First-principles data

polar Pca2_1 Hf0.5Zr0.5O2(001) slab between the (110) faces of two molybdenum electrodes shorted together, 8 cation planes thick, ordered alloy, bcc Mo strained to fit the film, abrupt single-domain model, polarization counted from cubic fluorite, with 1/2 O removed for each outermost cation at its top interface, at the bottom electrode
functional: PBEsol on r2SCAN+rVV10 geometries
remark: the same calculation in r2SCAN+rVV10 missed its lab check; includes any change in the interface's bonding
electron barrier change ΔΦn upon polarization switching (away from the electrode minus toward it): 0.00 eV